Q: What does r²SCAN ΔSCF on r²SCAN+rVV10 geometries give for an O atom (bonded to Mo, and to Ga of the surface) of intact adsorbed MoO2Cl2 on bare β-Ga2O3(010) (coverage 0.73 per nm²) (remark: its lab check passed, but had no case like this; the surface is metastable, as it has a lower form; at best metastable, as a reacted form is lower)?
A: The initial-state part of the O 1s shift (relative to the substrate's own line) is 1.14 eV.

Task: estimate the r²SCAN ΔSCF on r²SCAN+rVV10 geometries result for an O atom (bonded to H and C; donating an H bond to F) of intact adsorbed HCOOH on amorphous HfO2 with 6.7 F per nm² (coverage 0.84 per nm²) (remark: its lab check passed, but had no case like this; one small patch, and a learned potential made the glass; the surface is metastable, as it has a lower form; at best metastable, as a reacted form is lower; a bond of the surface opens).
Answer: initial-state part of the O 1s shift (relative to the substrate's own line) 2.54 eV

Q: What does r²SCAN ΔSCF on r²SCAN+rVV10 geometries give for an O atom (in Cl3HMoO2; bonded to H, O and Mo; donating an H bond to O) of the adsorbed product of the step O-MoCl4* + H2O2 → O-MoCl3(OOH)* + HCl (earlier: MoCl5 binds at O-H and loses Cl as HCl) on α-cristobalite SiO2(101) with 4.9 single silanols per nm² (coverage 0.61 per nm²) (remark: its lab check passed, but had no case like this; the product may have lower forms)?
A: The initial-state part of the O 1s shift (relative to the substrate's own line) is 2.99 eV.

Q: What does r²SCAN ΔSCF on r²SCAN+rVV10 geometries give for a surface O atom (bonded to H and 2 La, and to Al of the adsorbate; donating an H bond to O; 0.2 Å above the adsorbate-free surface's top heavy atom) beside the adsorbed product of the step O-H* + AlEt3 → O-AlEt2* + C2H6 on hydroxylated hexagonal La₂O₃(0001) with a surface OH concentration of 10.0 × 10¹⁴ cm⁻² (adsorbate coverage of 0.83 per nm²) (remark: its lab check passed, but had no case like this; one of several forms of this termination; the surface is metastable, as it has a lower form; the substrate's O line converged slowly; the product may have lower forms)?
A: The initial-state part of the O 1s shift (relative to the substrate's own line) is 1.52 eV.